## gaseous CdI, name: cadmium monoiodide
ωB97M-V//ωB97X-D3(BJ) results
Cd 5s contribution to the hole orbital after ionisation without geometry relaxation: 57 %
I 5p contribution to the hole orbital after ionisation without geometry relaxation: 32 %
hole-orbital weight outside the occupied free-atom shells (vertical ionization): 9 %
root-mean-square orbital radius r_rms of the electron removed by vertical ionization: 2.2 Å

## gaseous Cd(OH), name: hydroxocadmium
ωB97M-V//ωB97X-D3(BJ) results
Cd 5s contribution to the hole orbital after ionisation without geometry relaxation: 68 %
O 2p contribution to the hole orbital after ionisation without geometry relaxation: 19 %
hole-orbital weight outside the occupied free-atom shells (vertical ionization): 11 %
root-mean-square orbital radius r_rms of the electron removed by vertical ionization: 1.8 Å